Simulation summary

Task: estimate the r2SCAN+rVV10 result for wurtzite AlN with Be on 12.5% of the cation sites and Ti on 12.5% of the cation sites (stress-free, one quasi-random Al36Be6Ti6N48 cell).
Answer: (Z*11 + Z*22)/2 of Al, mean, with axis 3 along c 2.62 e, mean Z*zz of Al (z ∥ c) 2.79 e, (Z*11 + Z*22)/2 of Ti, mean, with axis 3 along c 3.45 e, mean Z*zz of Ti (z ∥ c) 3.97 e, (Z*11 + Z*22)/2 of Be, mean, with axis 3 along c 1.82 e and mean Z*zz of Be (z ∥ c) 1.92 e

Q: What does r2SCAN-D4//ωB97X-D3(BJ) give for the gas-phase dissociative electron attachment e⁻ + GaMe2(CF3) → GaMe(CF3)⁻ + CH3 (remark: not checked against measurements)?
A: The thermochemical reaction threshold ΔE(0 K) is 1.26 eV.

Q: What does rev-vdW-DF2 give for the O2 adsorbate on a Ni/Si-terminated NiSi(010) slab (bulk axes b < a < c) (remark: some starts fell apart, so it may be short-lived)?
A: The nearest-neighbour O_ads–Si_surf distance is 1.71 Å and the d(O–O) in the adsorbate is 1.53 Å.

Task: estimate the HSE06 on r2SCAN+rVV10 geometries result for layered hexagonal phase of Al0.67Sc0.33N with silicon on 18.8% of the cation sites and a compensating cation-vacancy concentration of 6.25% of those sites, constrained to stay flat (zero stress, one Al20Sc16Si9N48 special quasirandom structure (SQS)) (remark: not checked against measurements).
Answer: energy difference from the wurtzite phase, E − E_wurtzite 112.3 meV per formula unit

Task: estimate the r2SCAN+rVV10 result for an antipolar o-Hf0.5Zr0.5O2 (010) film (Pbca, freestanding, 5 cation layers thick) (indexing cell: 10.0 × 5.2 × 5.1 Å, cation order: alternating Hf/Zr planes, adsorbates: none) (remark: not checked against measurements).
Answer: average metal–oxygen bond distance for O bonded to 2 cations on the side with the higher vacuum level 1.96 Å, mean atoms-in-molecules (AIM) charge per O atom bonded to 2 cations at the face whose vacuum level lies higher -1.21 e, average metal–oxygen bond distance for O bonded to 3 cations on the side with the higher vacuum level 2.09 Å, mean atoms-in-molecules (AIM) charge per O atom bonded to 3 cations at the face whose vacuum level lies higher -1.33 e, average metal–oxygen bond distance for O bonded to 4 cations on the side with the higher vacuum level 2.26 Å and mean atoms-in-molecules (AIM) charge per O atom bonded to 4 cations at the face whose vacuum level lies higher -1.38 e

Task: estimate the DD-PBE0 result for N on O's site in amorphous In-Ga-Zn oxide (In:Ga:Zn = 2:2:1) (at an O site originally bonded to Ga at 1.83 Å, Ga at 1.99 Å, In at 2.14 Å) (remark: a learned potential made the glass; not checked against measurements, and a related check on crystals missed; a single hole may be bound too weakly; one site in one model).
Answer: effective electron correlation energy (U) 0.78 eV

Q: What does r2SCAN+rVV10 give for the reaction HfCl4 → HfCl3* + Cl* at a full inhibitor layer of methanesulfonic acid (bound by MeSO3H + OH* → CH3SO3* + H2O; 4.2 per nm²), less one molecule per cell, on a-HfO2 with a surface OH coverage of 6.7 per nm² (lateral cell area: 1.19 nm²) (remark: not checked against measurements; one patch of a glass that a learned potential made; other bonds change too; the reference layer relaxed to a lower form)?
A: The ΔEr for forming the adsorbed products from the non-interacting reactants is -0.58 eV.

Q: What does harmonic transition-state theory on RPBE//rev-vdW-DF2 give for TiI4(a) → TiI3(a) + I(a) on Si-terminated C54-TiSi2(111) with 8.8 atoms/nm² of predeposited Si (simulation cell of 1.36 nm² in the surface plane) (remark: may be too fast, as any rise to the separated fragments isn't counted; the reactant is unbound in this method, so this means little)?
A: The 200 °C forward rate constant, log10(k/s⁻¹) is 9.2, the 300 °C forward rate constant, log10(k/s⁻¹) is 9.7 and the 400 °C forward rate constant, log10(k/s⁻¹) is 10.1.

Task: estimate the RPBE result for Pt (Fm-3m) (in shear on (001) along [110], other stresses relaxed) (remark: sensitive to the electronic smearing; past the first instability in r2SCAN).
Answer: true shear stress τ at γ = 21% 3.87 GPa

Task: estimate the r2SCAN result for selenium at the oxygen position in alpha-quartz SiO2 (P3_221, no. 154) (net charge 0 e).
Answer: Bader charge on a single O atom at 5.3 Å from the defect centre -1.62 e

Q: What does ωB97M-V without VV10//ωB97X-D3(BJ) give for gaseous CrO3 (name: chromium trioxide)?
A: The total dipole moment is 2.35 D.

Q: What does HSE06 give for zirconium at the indium position in InN (atoms exchanged with reservoirs of the pure elements) (remark: an unsure finite-size correction; a hybrid suits this metal reservoir poorly; not checked against measurements)?
A: The ΔHf (EF = E_VBM + Eg/2) is -4.97 eV, the stable charge state q at midgap EF is 1 e and the charge-state +1 formation energy (EF at the VB maximum) is -5.31 eV.

Task: estimate the ωB97X-D3(BJ) result for the Al(CH3)2 + NH3 abstraction channel of the gas-phase AlH(CH3)2 + NH2 reaction.
Answer: entropy of reaction at 298 K and 1 bar -8.4 J/(mol K) and ΔZPVE from reactants to products 20.9 kJ mol⁻¹

Task: estimate the LDA + Landauer transport result for RuAl (CsCl structure) Σ3 (112)[1-10] STGB containing Mn substituted for Al (1.15 solute atoms/nm²) (remark: the same calculation in r2SCAN missed its lab check on pure metals' clean boundaries; what a magnetic solute adds depends strongly on the functional; the functionals differ on the solute's moment; may not be converged).
Answer: RA_↑ 1.61 fΩ m² and specific resistance for spin-down electrons 1.38 fΩ m²

Task: estimate the r2SCAN+rVV10 result for P42/nmc tetragonal Hf0.5Zr0.5O2:(V,N), V on 6.25% of cation sites, N on 3.12% of anion sites (zero stress, one Hf15Zr15V2O62N2 special quasirandom structure (SQS)) (remark: not checked against measurements; the cell is held, and may deform if free).
Answer: orientationally averaged ε∞ 5.13

Task: estimate the rev-vdW-DF2 result for Si-terminated PtSi(011) with subsurface interstitial C (axes b < a < c, 1.3 C atoms/nm², most stable site 2.37 to 4.73 Å deep).
Answer: maximum atomic displacement d_max in the host 0.98 Å and host deformation energy 2.21 eV

Task: estimate the HSE06 (relaxed in HSE06) result for Cl on O's site in amorphous In-Ga-Zn oxide (In:Ga:Zn = 5:1:3) (at an O site originally bonded to Ga at 1.88 Å, In at 2.16 Å, In at 2.18 Å, In at 2.23 Å) (remark: a learned potential made the glass; not checked against measurements; one site in one model).
Answer: (1+/1-) level's depth below the conduction band minimum -0.88 eV

Q: What does PBEsol give for Rh on Al's site in CuAl2 (I4/mcm) (remark: not checked against measurements)?
A: The formation energy relative to the most stable Rh site in the extreme Cu-rich limit, where a native defect has zero formation energy is 0.48 eV, the formation energy relative to the most stable Rh site in the extreme Al-rich limit, where a native defect has zero formation energy is 1.82 eV and the E_f − E_f,min for Rh sites at mid-range chemical potentials is 1.15 eV.

Q: What does PBEsol on r2SCAN+rVV10 geometries give for an unsupported (001) nanosheet comprising 6 cationic layers of orthorhombic Pca21-ZrO2 (polarization along c, per 27 Å² cell: 3 H2O on each side, 1 H⁺ removed from the positive side and added to the negative side) (remark: not checked against measurements; some molecules are loosely bound and turn easily; sensitive to the arrangement of H)?
A: The vacuum level offset ΔE_vac (positive polar face minus negative polar face) is 0.86 eV.

Task: estimate the HSE06 + Boltzmann transport with a constant relaxation time result for Rh2CaB2 (Fddd, no. 70) (r2SCAN-relaxed structure, a < b < c) (remark: the same calculation in r2SCAN missed its lab check on Hall coefficients for a constant mean free path).
Answer: low-field ordinary Hall constant at 295 K for a field applied along the a direction (positive if hole-like) 18.8 ×10⁻¹⁰ m³/C, ordinary RH (B ∥ b, B → 0, 295 K) 7.47 ×10⁻¹⁰ m³/C, ordinary weak-field Hall coefficient at 295 K with the field along the c axis (negative for electron-like carriers) -13.0 ×10⁻¹⁰ m³/C and ordinary ⟨RH⟩ (295 K, B → 0, orientation average) 4.42 ×10⁻¹⁰ m³/C

Q: What does ωB97M-V//PBE0-D3(BJ) give for the gas-phase reaction AsMe2(NCO) → AsMe2 + NCO (remark: not checked against measurements)?
A: The bond-breaking enthalpy at 298 K is 337.2 kJ mol⁻¹, the G(products) − G(reactants) at 298 K and 1 bar is 289 kJ mol⁻¹, the G(products) − G(reactants) at 500 K and 1 bar is 255 kJ mol⁻¹ and the G(products) − G(reactants) at 700 K and 1 bar is 221 kJ mol⁻¹.

Task: estimate the r2SCAN+rVV10 result for the reaction C5H5* → C5H4* + H* (ligand's decomposition on a metal; following CpH → C5H5* + H) on bare Rh(111) (0.99 nm² cell) (remark: r2SCAN+rVV10's magnetism here may be an artefact).
Answer: Ea 1.16 eV and reverse reaction barrier 0.50 eV

Task: estimate the r2SCAN result for a metal with a share of the trapped electrons at an O vacancy holding one H (charge -1; with two electrons trapped on metals) in non-crystalline In–Ga–Zn oxide with [In]:[Ga]:[Zn] = 3:1:2 (remark: such values missed their lab check, which had only other elements; a learned potential made the glass; most sites may ionize in a larger cell; some sites include a lasting rearrangement of the glass; most sites are probably less stable than at charge +1).
Answer: mean magnitude of the ¹¹⁵In quadrupolar coupling constant C_Q over the 4 sites coordinated by 5 O 227 MHz

Task: estimate the PW6B95-D3(BJ)//ωB97X-D3(BJ) result for the encounter complex in the gas-phase protolytic reaction of AlCl3 with HCOOH yielding Al(HCOO)Cl2 and HCl (singlet state) (remark: not checked against measurements).
Answer: ΔH(298 K) relative to separated reactants -132.1 kJ mol⁻¹

Q: What does rev-vdW-DF2 give for a single W-for-Ta substitution 4.0 Å under the terminating Al plane of Al3Ta(110) (remark: this method missed its lab check on pure metals)?
A: The energy to replace one tantalum atom with tungsten using the elemental solids as reservoirs is 0.60 eV.

Task: estimate the r2SCAN result for an O atom (bonded to 3 In and 1 Ga; 2.60 Å from the defect) at an O vacancy holding one H (charge +1; as H on metal; the missing O was bonded to 2 In, 1 Ga and 1 Zn; nearest metals In at 2.1 Å, Zn at 2.2 Å, Ga at 2.2 Å, In at 2.8 Å and Ga at 3.3 Å) in amorphous InGaZnO4 (cooled at 3 K/ps) (remark: not checked against measurements; a learned potential made the glass; includes a lasting rearrangement of the glass; without the cell's charged background, about 0.2 eV higher per unit of positive charge; with the core hole its sign may differ).
Answer: initial-state O 1s core-level binding energy shift relative to the O average in the defect-free film 0.58 eV and initial-state ΔBE(O 1s) vs. the same atom without the defect 0.17 eV

Task: estimate the scalar-relativistic r2SCAN result for a free pair of neutral cadmium and antimony atoms (spin-polarized (unrestricted), lowest state found).
Answer: difference between the numbers of majority- and minority-spin electrons at 1.5 Å 1, difference between the numbers of majority- and minority-spin electrons at 1.6 Å 1, difference between the numbers of majority- and minority-spin electrons at 1.8 Å 1, difference between the numbers of majority- and minority-spin electrons at 2 Å 1, difference between the numbers of majority- and minority-spin electrons at 2.2 Å 1 and difference between the numbers of majority- and minority-spin electrons at 2.4 Å 1

Q: What does PBE0-D3(BJ)//ωB97X-D3(BJ) give for the gas-phase dissociative ionization e⁻ + ReO(NMe2) → Re(NMe2)⁺ + O + 2 e⁻ (remark: not checked against measurements; a ground state's spin is unsure)?
A: The thermochemical reaction threshold ΔE(0 K) is 13.42 eV.

Task: estimate the ωB97M-V/SMD//B3LYP-D4 with no outer waters result for the [Ce(C3H2O4)(OH)(H2O)6] species in an aqueous medium (dodecahedral, doublet, ligand bound by 1 carboxyl O; ligand, in any protonation state: malonate).
Answer: Wiberg bond index between Ce and the carboxyl O of the ligand 0.46, Ce–OH Wiberg bond index 0.81, lowest Ce–OH2 Wiberg bond index 0.24 and largest Ce–water Wiberg bond order 0.27

Q: What does ωB97M-V//ωB97X-D3(BJ) give for gaseous ReMe3⁻ (anion of: trimethylrhenium)?
A: The ground-state multiplicity is 4.

Q: What does RPBE//rev-vdW-DF2 give for the CH2NC(CH3)NC* + O* → CHNC(CH3)NC* + OH* step on the (111) surface of Ni (remark: not checked against measurements)?
A: The reaction energy for separately adsorbed reactants and products is 0.12 eV.

Task: estimate the r2SCAN result for Cd on Ga's site next to interstitial H in zinc-blende GaP (F-43m) (charge 0, C3v symmetry, local vibrational mode: the 3rd highest of 4, 2-fold degenerate, in a phonon gap) (remark: its lab check passed, but had no case like this; less sure, as it changed much in a smaller cell).
Answer: harmonic vibrational wavenumber 316 cm⁻¹